Simulation summary

crystal  symmetry  system  theory  remark  result
Y₄Ru₃Ni (100) surface  I4/mmm, no. 139  4.7-Å-thick slab  DFT-r2SCAN  -  D(E) averaged from about 0.2 eV below to about 0.2 eV above E_F 0.963 states/eV per atom
Bi₂SbTe (11-20) surface  R-3m, no. 166  13.8-Å-thick slab  DFT-PBEsol  doubtful  D(E) averaged from about 0.2 eV below to about 0.2 eV above E_F 0.296 states/eV per atom
MoCr (110) surface  Pm-3m, no. 221  6.3-Å-thick slab  DFT (LDA)  -  D(E) averaged from about 0.2 eV below to about 0.2 eV above E_F 1.248 states/eV per atom
C14 Laves phase CaCd₂ (10-10) surface  -  10.3-Å-thick slab  DFT-r2SCAN  -  D(E) averaged from about 0.2 eV below to about 0.2 eV above E_F 0.589 states/eV per atom
RuFeSi  Cmcm  (100) surface, 5.7 Å film  rVV10+SOC  -  D(E) averaged from about 0.2 eV below to about 0.2 eV above E_F 0.936 states/eV per atom; maximum atom-resolved spin moment 2.477 μB; largest single-atom μ_orb (magnitude) 0.068 μB
Ca₂AuGa (110) surface  P4/mmm, no. 123  5.0-Å-thick slab  mBEEF  doubtful  D(E) averaged from about 0.2 eV below to about 0.2 eV above E_F 0.417 states/eV per atom
V₂Ir₃Al (110) surface  P4/mmm, no. 123  5.9-Å-thick slab  DFT-PBEsol  -  D(E) averaged from about 0.2 eV below to about 0.2 eV above E_F 0.959 states/eV per atom
Ti₃Ni₃Ge₂Si (10-10) surface  P-62m, no. 189  16.0-Å-thick slab  DFT-HSE06  -  D(E) averaged from about 0.2 eV below to about 0.2 eV above E_F 0.395 states/eV per atom
RhCoP (100) surface  P4/nmm, no. 129  14.0-Å-thick slab  DFT-PBEsol  -  D(E) averaged from about 0.2 eV below to about 0.2 eV above E_F 0.907 states/eV per atom
Ta3TiC4  I4/mmm  (100) surface, 8.8 Å film  DFT-PBEsol  -  D(E) averaged from about 0.2 eV below to about 0.2 eV above E_F 0.264 states/eV per atom
RhPd8  I4/mmm  (100) surface, 8.2 Å film  r2SCAN+SOC  -  D(E) averaged from about 0.2 eV below to about 0.2 eV above E_F 2.179 states/eV per atom
PtPd₃Bi₈ (0001) surface  R-3, no. 148  11.7-Å-thick slab  DFT-HSE06  -  D(E) averaged from about 0.2 eV below to about 0.2 eV above E_F 0.358 states/eV per atom
MgFeIr₂ (110) surface  Fm-3m, no. 225  8.5-Å-thick slab  MVS  -  D(E) averaged from about 0.2 eV below to about 0.2 eV above E_F 0.597 states/eV per atom; spin polarization near E_F -25.34 %; maximum atom-resolved spin moment 3.408 μB
IrRh8  I4/mmm  -  r2SCAN+D3(BJ)+SOC  -  D(E) averaged from about 0.2 eV below to about 0.2 eV above E_F 1.176 states/eV per atom
Ga₂Sn₂Bi (101) surface  I4/mmm, no. 139  11.2-Å-thick slab  TM  -  D(E) averaged from about 0.2 eV below to about 0.2 eV above E_F 0.452 states/eV per atom
SmCo₂B₂  I4/mmm, no. 139  -  DFT-r2SCAN  -  D(E) averaged from about 0.2 eV below to about 0.2 eV above E_F 1.289 states/eV per atom; spin polarization near E_F 72.50 %; maximum atom-resolved spin moment 5.489 μB
gadolinium tritelluride  Cmcm, no. 63  2D form, number of layers: 2  r2SCAN+D3(BJ)  doubtful  D(E) averaged from about 0.2 eV below to about 0.2 eV above E_F 0.233 states/eV per atom; spin polarization near E_F 1.26 %
LaNiCu₂ (001) surface  P-1, no. 2  6.0-Å-thick slab  SG4  -  D(E) averaged from about 0.2 eV below to about 0.2 eV above E_F 0.879 states/eV per atom
LuCuAs2  P4/nmm  -  HSE03  -  D(E) averaged from about 0.2 eV below to about 0.2 eV above E_F 0.161 states/eV per atom
AmP  Fm-3m  (110) surface, 6.0 Å film  PBEsol+SOC  -  D(E) averaged from about 0.2 eV below to about 0.2 eV above E_F 1.816 states/eV per atom; maximum atom-resolved spin moment 5.995 μB; largest single-atom μ_orb (magnitude) 1.138 μB
LaRhGe (001) surface  C2/m, no. 12  20.7-Å-thick slab  optPBE-vdW  -  D(E) averaged from about 0.2 eV below to about 0.2 eV above E_F 0.528 states/eV per atom
CrRh₄  -  (110) thin film, t_film ≈ 13 Å, surface ∥ parent {210}_cubic, outermost Rh → Co  DFT-r2SCAN  -  D(E) averaged from about 0.2 eV below to about 0.2 eV above E_F 0.957 states/eV per atom; spin polarization near E_F 20.29 %; maximum atom-resolved spin moment 2.893 μB
SrAgIn  P-62m, no. 189  -  EV93  -  D(E) averaged from about 0.2 eV below to about 0.2 eV above E_F 0.596 states/eV per atom
Ti₃Nb₃Ge₂Si (10-10) surface  P-62m, no. 189  5.9-Å-thick slab  r2SCAN+SOC  -  D(E) averaged from about 0.2 eV below to about 0.2 eV above E_F 1.083 states/eV per atom
Sr2Pt3Zn6  P-62m  (10-10) surface, 6.7 Å film  DFT-HSE06  doubtful  D(E) averaged from about 0.2 eV below to about 0.2 eV above E_F 0.352 states/eV per atom
Ca₆Zn₅Ga (010) surface  Cmmm, no. 65  15.3-Å-thick slab  r2SCAN+SOC  -  D(E) averaged from about 0.2 eV below to about 0.2 eV above E_F 0.683 states/eV per atom
MgYPd (10-10) surface  P-62m, no. 189  19.2-Å-thick slab  GAM  -  D(E) averaged from about 0.2 eV below to about 0.2 eV above E_F 0.867 states/eV per atom
TaAu₅  P-62m, no. 189  -  DFT-HSE06  -  D(E) averaged from about 0.2 eV below to about 0.2 eV above E_F 0.283 states/eV per atom
EuCuOSe (100) surface  P4/nmm, no. 129  3.9-Å-thick slab  BEEF-vdW  -  D(E) averaged from about 0.2 eV below to about 0.2 eV above E_F 1.266 states/eV per atom; spin polarization near E_F 88.04 %; maximum atom-resolved spin moment 6.258 μB
BaIn (001) surface  Cmcm, no. 63  5.5-Å-thick slab  DFT-PBEsol  -  D(E) averaged from about 0.2 eV below to about 0.2 eV above E_F 1.029 states/eV per atom
Hf₂ZrN (100) surface  Cmmm, no. 65  4.8-Å-thick slab  DFT-HSE06  -  D(E) averaged from about 0.2 eV below to about 0.2 eV above E_F 0.893 states/eV per atom
Fe₃Co₂ (001) surface  I4/mmm, no. 139  14.1-Å-thick slab  DFT (LDA)  -  D(E) averaged from about 0.2 eV below to about 0.2 eV above E_F 1.045 states/eV per atom; spin polarization near E_F -60.04 %; maximum atom-resolved spin moment 2.811 μB